{"compound": "C20H14ClNO4", "space_group": "P-1, No. 2", "method": "r2SCAN+rVV10", "electrons per atom (filled shells, C 2p)": 2.7, "band centre from the valence band top (filled shells, C 2p) [eV]": -5.35, "electrons per atom (filled shells, H 1s)": 0.7, "band centre from the valence band top (filled shells, H 1s) [eV]": -6.08, "electrons per atom (filled shells, O 2p)": 4.4, "band centre from the valence band top (filled shells, O 2p) [eV]": -4.46}
{"compound": "Zr2Cu2Au", "space_group": "P4/mbm, No. 127", "method": "r2SCAN", "electrons per atom (filled shells, Zr 4d)": 3.2, "band centre from the Fermi level (filled shells, Zr 4d) [eV]": -2.17, "electrons per atom (filled shells, Cu 3d)": 9.6, "band centre from the Fermi level (filled shells, Cu 3d) [eV]": -3.66, "electrons per atom (filled shells, Au 5d)": 9.6, "band centre from the Fermi level (filled shells, Au 5d) [eV]": -5.00}
{"compound": "Cu2NiTi3S8", "space_group": "R-3m, No. 166", "method": "r2SCAN", "electrons per atom (filled shells, S 3p)": 4.7, "band centre from the Fermi level (filled shells, S 3p) [eV]": -3.65}
{"compound": "RhPd2Sn4", "space_group": "R-3m, No. 166", "method": "r2SCAN", "electrons per atom (filled shells, Rh 4d)": 8.5, "band centre from the Fermi level (filled shells, Rh 4d) [eV]": -2.36, "electrons per atom (filled shells, Pd 4d)": 9.3, "band centre from the Fermi level (filled shells, Pd 4d) [eV]": -3.64, "electrons per atom (filled shells, Sn 5s)": 1.5, "band centre from the Fermi level (filled shells, Sn 5s) [eV]": -7.37}